| compound | space group | functional | result |
|---|---|---|---|
| Er2BaTe4 | Pnma | r2SCAN+rVV10 | band centre from the valence band top (filled shells, Te 5p) -2.06 eV |
| CsGd2CuSeS3 | Cmcm | r2SCAN+rVV10 | band centre from the valence band top (filled shells, Cu 3d) -1.73 eV; electrons per atom (filled shells, Se 4p) 4.8; band centre from the valence band top (filled shells, Se 4p) -2.31 eV; electrons per atom (filled shells, S 3p) 4.8; band centre from the valence band top (filled shells, S 3p) -2.89 eV |
| La2SeS2 | P-3m1 | r2SCAN+rVV10 | band centre from the valence band top (filled shells, S 3p) -1.88 eV |
| MnMgTlCl6 | P-3 | r2SCAN+U+rVV10 | band centre from the valence band top (filled shells, Cl 3p) -2.34 eV |
| BiCrI6 | C2 | r2SCAN+U+rVV10 | band centre from the valence band top (filled shells, I 5p) -1.73 eV |
| LiTl2IrCl6 | P-3m1 | r2SCAN+rVV10 | band centre from the valence band top (filled shells, Cl 3p) -3.18 eV |
| BiNa2CsCl6 | R3 | r2SCAN+rVV10 | band centre from the valence band top (filled shells, Cl 3p) -1.30 eV |
| Na3Ca3GaSb4 | P63mc | r2SCAN+rVV10 | band centre from the valence band top (filled shells, Sb 5p) -1.91 eV |
| Al2Cs3As3 | P2_1/m | r2SCAN+rVV10 | band centre from the valence band top (filled shells, As 4p) -1.65 eV |
| Np2LiK3S6 | C2/m | r2SCAN+rVV10 | band centre from the valence band top (filled shells, S 3p) -1.86 eV |
| In3PbK3Br8 | R-3m | r2SCAN+rVV10 | band centre from the valence band top (filled shells, In 5s) -2.14 eV; electrons per atom (filled shells, In 5p) 0.8; electrons per atom (filled shells, Br 4p) 5.5; band centre from the valence band top (filled shells, Br 4p) -2.08 eV |
| Pu2CuRbSe4 | Cmcm | r2SCAN+rVV10 | band centre from the valence band top (filled shells, Pu 5f) -0.89 eV; electrons per atom (filled shells, Se 4p) 4.6; band centre from the valence band top (filled shells, Se 4p) -3.00 eV |
| Li5SbS4Cl2 | Amm2 | r2SCAN | band centre from the valence band top (filled shells, Cl 3p) -2.39 eV |
| Tl4Y3ScS8 | R-3m | r2SCAN+rVV10 | band centre from the valence band top (filled shells, S 3p) -2.69 eV |
| TmHBrCl | P6_3mc | r2SCAN+rVV10 | band centre from the valence band top (filled shells, Cl 3p) -2.80 eV |
| CuAc2RbS4 | Cmcm | r2SCAN+rVV10 | band centre from the valence band top (filled shells, Ac 5f) -2.73 eV; electrons per atom (filled shells, S 3p) 4.8; band centre from the valence band top (filled shells, S 3p) -2.40 eV |